First-principles data

When CoGa (P213) is calculated with PBEsol, the magnetization M is 0.18 Bohr magnetons per atom.
When B2 NiMn (#221) (uniaxially strained by +4.5% along [001], zero transverse strain) is calculated with BLYP, the magnetization M is 2.22 Bohr magnetons per atom.
When Co5Al (Amm2) is calculated with PBEsol, the magnetization M is 1.13 Bohr magnetons per atom.
We ran MS-B86bl on MnWF6 (#148) and found that its magnetization M is 0.38 Bohr magnetons per atom.
We ran SCAN+rVV10 on MnCo4Ga3 (#166) and found that its magnetization M is 0.75 Bohr magnetons per atom.
When CaMn2Bi2 (#164) is calculated with r²SCAN+SOC (remark: not the ground state), the magnetization M is 1.96 Bohr magnetons per atom.
When OsGaCl6 (#166) is calculated with r²SCAN+rVV10 (remark: not the ground state), the magnetization M is 0.00 Bohr magnetons per atom.
When rutile vanadium(IV) oxide (fixed CrO2 cell) is calculated with HSE06, the magnetization M is 0.33 Bohr magnetons per atom.
When Cr2PdNi3P3 (#38) is calculated with PBEsol+SOC, the magnetization M is 0.43 Bohr magnetons per atom.
When Au2RuBr6 (#148) is calculated with optB88-vdW, the magnetization M is 0.06 Bohr magnetons per atom.
We ran LDA on Zr2TiCo6Sn3 (#71) and found that its magnetization M is 0.38 Bohr magnetons per atom.
We ran AM05 on Sc2MnNi2Sn (#164) (fixed Sc2MnRu2Sn cell) and found that its magnetization M is 0.64 Bohr magnetons per atom.
We ran optB88-vdW on MnRh2Al3 (#123) (ε_biax = +0.75% in the (001) plane) and found that its magnetization M is 0.35 Bohr magnetons per atom.
We ran r2SCAN on Nb3CrC4 (#221) (ε_biax = +2% in the (001) plane) and found that its magnetization M is 0.30 Bohr magnetons per atom.
When Mn2Rh2BiSb (#115) is calculated with PBEsol+SOC, the magnetization M is 1.17 Bohr magnetons per atom.
When Sc4RhIn (#123) (fixed Hf4RhIn cell) is calculated with r²SCAN+D3(BJ), the magnetization M is 0.42 Bohr magnetons per atom.
When LiCo2GaS4 (#121) is calculated with r2SCAN, the magnetization M is 0.00 Bohr magnetons per atom.
When LuMnNO (#123) is calculated with LDA (remark: not the ground state), the magnetization M is 1.11 Bohr magnetons per atom.
When MoSnO2 (#12) is calculated with HSE06, the magnetization M is 0.00 Bohr magnetons per atom.
When Co2FeAl (#225) is calculated with LDA (VWN), the magnetization M is 1.21 Bohr magnetons per atom. When it is measured, the saturation moment per atom is 1.38 μB (at 4.2 or 5 K).
When Ni9GaGe2 (#164) is calculated with PBEsol+SOC, the magnetization M is 0.05 Bohr magnetons per atom.
When Ni3AgN (Pm-3m) (+3% biaxial strain in the (001) plane) is calculated with HSE06, the magnetization M is 0.40 Bohr magnetons per atom.
When Mg2VTaN4 (P2/m) (on the lattice of Mg2TiTaN4) is calculated with HSE06, the magnetization M is 0.25 Bohr magnetons per atom.
When RhPtNi2Cu4 (#42) is calculated with PBEsol, the magnetization M is 0.17 Bohr magnetons per atom.